DFT results

Within r2SCAN+rVV10, ordered Rb0.5Li0.5NH2 (Pnma, no. 62) is found to have a u_rms(N) along a at 298 K of 0.137 Å, a u_rms(N) along b at 298 K of 0.137 Å, a r.m.s. amplitude of thermal vibration of N along the c-axis at T = 298 K of 0.138 Å, a u_rms(H) along a at 298 K of 0.227 Å, a u_rms(H) along b at 298 K of 0.236 Å and a r.m.s. amplitude of thermal vibration of H along the c-axis at T = 298 K of 0.221 Å.
Within r2SCAN+rVV10, ZrSnSeS3 (Pmn21) is found to have a u_rms(Se) along a at 298 K of 0.106 Å, a u_rms(Se) along b at 298 K of 0.110 Å, a r.m.s. amplitude of thermal vibration of Se along the c-axis at T = 298 K of 0.121 Å, a u_rms(S) along a at 298 K of 0.102 Å, a u_rms(S) along b at 298 K of 0.111 Å and a r.m.s. amplitude of thermal vibration of S along the c-axis at T = 298 K of 0.122 Å.
Within r2SCAN+U, manganese(III) arsenate (P21/c, no. 14) is found to have a u_rms(O) along a at 298 K of 0.092 Å, a u_rms(O) along b at 298 K of 0.093 Å and a r.m.s. amplitude of thermal vibration of O along the c-axis at T = 298 K of 0.088 Å.
Within r2SCAN+U+rVV10, Cs3Mo2Cl9 (P63/mmc, no. 194) is found to have a r.m.s. amplitude of thermal vibration of Cs along the c-axis at T = 298 K of 0.166 Å, a 298 K rms displacement ⟨u_⊥c²⟩^(1/2) of cesium atoms of 0.155 Å, a r.m.s. amplitude of thermal vibration of Mo along the c-axis at T = 298 K of 0.131 Å, a 298 K rms displacement ⟨u_⊥c²⟩^(1/2) of molybdenum atoms of 0.121 Å, a r.m.s. amplitude of thermal vibration of Cl along the c-axis at T = 298 K of 0.155 Å and a 298 K rms displacement ⟨u_⊥c²⟩^(1/2) of chlorine atoms of 0.148 Å.
CsGdSiS4 (P212121, no. 19) was studied in r2SCAN+rVV10, where its u_rms(Cs) along a at 298 K equals 0.210 Å, its u_rms(Cs) along b at 298 K equals 0.141 Å, its r.m.s. amplitude of thermal vibration of Cs along the c-axis at T = 298 K equals 0.125 Å, its u_rms(Gd) along a at 298 K equals 0.100 Å, its u_rms(Gd) along b at 298 K equals 0.103 Å and its r.m.s. amplitude of thermal vibration of Gd along the c-axis at T = 298 K equals 0.111 Å.
Mg2MnNb2O8 (C2/c, no. 15) was studied in r2SCAN+U, where its u_rms(Mg) along a at 298 K equals 0.087 Å, its u_rms(Mg) along b at 298 K equals 0.073 Å, its r.m.s. amplitude of thermal vibration of Mg along the c-axis at T = 298 K equals 0.071 Å, its u_rms(Mn) along a at 298 K equals 0.081 Å, its u_rms(Mn) along b at 298 K equals 0.084 Å and its r.m.s. amplitude of thermal vibration of Mn along the c-axis at T = 298 K equals 0.077 Å.
Ga2Si2O7 (P21/c, no. 14) was studied in r2SCAN, where its u_rms(Ga) along a at 298 K equals 0.073 Å, its u_rms(Ga) along b at 298 K equals 0.066 Å, its r.m.s. amplitude of thermal vibration of Ga along the c-axis at T = 298 K equals 0.067 Å, its u_rms(Si) along a at 298 K equals 0.061 Å, its u_rms(Si) along b at 298 K equals 0.061 Å and its r.m.s. amplitude of thermal vibration of Si along the c-axis at T = 298 K equals 0.066 Å.
YAgP2S6 (P-31c) was studied in r2SCAN+rVV10, where its r.m.s. amplitude of thermal vibration of S along the c-axis at T = 298 K equals 0.144 Å and its 298 K rms displacement ⟨u_⊥c²⟩^(1/2) of sulfur atoms equals 0.130 Å.
Within r2SCAN, BaGe(AsO4)2 (C2/m) is found to have a u_rms(Ba) along a at 298 K of 0.110 Å, a u_rms(Ba) along b at 298 K of 0.127 Å, a r.m.s. amplitude of thermal vibration of Ba along the c-axis at T = 298 K of 0.083 Å, a u_rms(Ge) along a at 298 K of 0.074 Å, a u_rms(Ge) along b at 298 K of 0.063 Å and a r.m.s. amplitude of thermal vibration of Ge along the c-axis at T = 298 K of 0.076 Å.
Within r2SCAN+rVV10, Ba2NCl (R-3m) is found to have a r.m.s. amplitude of thermal vibration of Ba along the c-axis at T = 298 K of 0.101 Å, a 298 K rms displacement ⟨u_⊥c²⟩^(1/2) of barium atoms of 0.110 Å, a r.m.s. amplitude of thermal vibration of N along the c-axis at T = 298 K of 0.147 Å, a 298 K rms displacement ⟨u_⊥c²⟩^(1/2) of nitrogen atoms of 0.136 Å, a r.m.s. amplitude of thermal vibration of Cl along the c-axis at T = 298 K of 0.112 Å and a 298 K rms displacement ⟨u_⊥c²⟩^(1/2) of chlorine atoms of 0.139 Å.
Within r2SCAN, LiBa2ReN4 (P21/m) is found to have a u_rms(Re) along a at 298 K of 0.072 Å, a u_rms(Re) along b at 298 K of 0.065 Å, a r.m.s. amplitude of thermal vibration of Re along the c-axis at T = 298 K of 0.079 Å, a u_rms(N) along a at 298 K of 0.102 Å, a u_rms(N) along b at 298 K of 0.102 Å and a r.m.s. amplitude of thermal vibration of N along the c-axis at T = 298 K of 0.104 Å.
Within r2SCAN, BaSrLaBiO6 (Pc, no. 7) is found to have a u_rms(O) along a at 298 K of 0.105 Å, a u_rms(O) along b at 298 K of 0.103 Å and a r.m.s. amplitude of thermal vibration of O along the c-axis at T = 298 K of 0.105 Å.
GaSiTe (R-3m, no. 166) was studied in r2SCAN+rVV10, where its r.m.s. amplitude of thermal vibration of Ga along the c-axis at T = 298 K equals 0.113 Å, its 298 K rms displacement ⟨u_⊥c²⟩^(1/2) of gallium atoms equals 0.113 Å, its r.m.s. amplitude of thermal vibration of Si along the c-axis at T = 298 K equals 0.108 Å, its 298 K rms displacement ⟨u_⊥c²⟩^(1/2) of silicon atoms equals 0.099 Å, its r.m.s. amplitude of thermal vibration of Te along the c-axis at T = 298 K equals 0.121 Å and its 298 K rms displacement ⟨u_⊥c²⟩^(1/2) of tellurium atoms equals 0.105 Å.
BaFe3(PO4)3 (Imma) was studied in r2SCAN+U, where its u_rms(P) along a at 298 K equals 0.066 Å, its u_rms(P) along b at 298 K equals 0.065 Å, its r.m.s. amplitude of thermal vibration of P along the c-axis at T = 298 K equals 0.064 Å, its u_rms(O) along a at 298 K equals 0.087 Å, its u_rms(O) along b at 298 K equals 0.085 Å and its r.m.s. amplitude of thermal vibration of O along the c-axis at T = 298 K equals 0.084 Å.
SrMn2Sb2 (P-3m1) was studied in r2SCAN+rVV10, where its r.m.s. amplitude of thermal vibration of Sr along the c-axis at T = 298 K equals 0.103 Å, its 298 K rms displacement ⟨u_⊥c²⟩^(1/2) of strontium atoms equals 0.106 Å, its r.m.s. amplitude of thermal vibration of Mn along the c-axis at T = 298 K equals 0.103 Å, its 298 K rms displacement ⟨u_⊥c²⟩^(1/2) of manganese atoms equals 0.111 Å, its r.m.s. amplitude of thermal vibration of Sb along the c-axis at T = 298 K equals 0.095 Å and its 298 K rms displacement ⟨u_⊥c²⟩^(1/2) of antimony atoms equals 0.101 Å.
Within r2SCAN+U, K2MnV2O7 (P-421m, no. 113) is found to have a r.m.s. amplitude of thermal vibration of O along the c-axis at T = 298 K of 0.141 Å and a 298 K rms displacement ⟨u_⊥c²⟩^(1/2) of oxygen atoms of 0.149 Å.